compound & theory & minimum adsorbate–surface C–Co distance [Å] & largest C-C bond length inside the adsorbate [Å] & intra-adsorbate C–H bond length [Å] \\
\hline
CH$_{3}$CC_ads on cobalt (0001) & rev-vdW-DF2 & 1.83 & 1.50 & 1.10 \\